LaOBr3 (space group P2_1, No. 4) / r2SCAN+rVV10 / mass density 5.11 g cm⁻³ / decomposition energy ΔE_d (compound minus competing phases) 23 meV atom⁻¹ / atomisation energy per atom 4.28 eV per atom
Hg2SCN (space group C2/m, No. 12) / r2SCAN+D4 / mass density 6.89 g cm⁻³ / decomposition energy ΔE_d (compound minus competing phases) 327 meV atom⁻¹
LaBeSiH (space group P4/nmm) / r2SCAN / mass density 4.69 g cm⁻³ / decomposition energy ΔE_d (compound minus competing phases) 26 meV atom⁻¹ / atomisation energy per atom 4.27 eV per atom / density of states at the Fermi level 0.17 per eV per atom
LiAuS2 (space group P4_2/mmc, No. 131) / r2SCAN+rVV10 / mass density 5.59 g cm⁻³ / decomposition energy ΔE_d (compound minus competing phases) 47 meV atom⁻¹ / atomisation energy per atom 3.46 eV per atom